Crystal  Space group  Functional  Result
Hf3Co2Rh  Cmmm  r2SCAN meta-GGA  net magnetic moment μ 0.4 μB per atom
Na2LaYS4  P2/m  r2SCAN meta-GGA  closest Y–S contact distance 2.76 Å; closest La–S contact distance 2.87 Å; closest Na–S contact distance 2.91 Å
Ti5TaCo6  Cmmm  r2SCAN meta-GGA  avg. Bader charge (Ti) 1.33 e; avg. Bader charge (Ta) 0.77 e; avg. Bader charge (Co) -1.24 e
PbBi2Po4  R-3m  r2SCAN+rVV10  electron effective mass 0.08 mₑ
BaAuGaGe2  I-4m2  r2SCAN meta-GGA  Ge–Ge nearest-neighbor distance 2.59 Å; closest Au–Ge contact distance 2.68 Å; closest Ga–Ge contact distance 2.68 Å; closest Ba–Au contact distance 3.51 Å
AgPb2US5  Cmc21  r2SCAN+rVV10  calculated smallest direct gap 0.89 eV; calculated E_g^SOC 0.70 eV
FePd2Pt2  I4/mmm  r2SCAN meta-GGA  N(E_F) with SOC 0.85 per eV per atom
CrNiIr6  P4/mmm  r2SCAN meta-GGA  electronic DOS at the Fermi energy 0.80 per eV per atom
Ba2CuMnAl2F14  C2/c  r2SCAN+U shifted to the HSE06 gap  E_onset (direct absorption, α = 1/μm) 4.75 eV; calculated optical absorption onset relative to E_g 0.49 eV; E_onset (direct absorption, α = 10/μm) 4.86 eV; 589 nm absorption coefficient due to k-conserving transitions 0.00 per μm; ideal solar cell efficiency η (thickness L = 0.5 μm, direct absorption) 0.0 %
AgTaF6  P42/mcm  r2SCAN meta-GGA  in-plane (ab) electron effective mass 1.1 mₑ; m_e* along c 1.6 mₑ
Cu2SnS2  Pm  r2SCAN meta-GGA  calculated smallest direct gap 0.72 eV; calculated E_g^SOC 0.66 eV
Y2Rh5Zn2Sn  P4/mbm  r2SCAN meta-GGA  electronic DOS at the Fermi energy 0.51 per eV per atom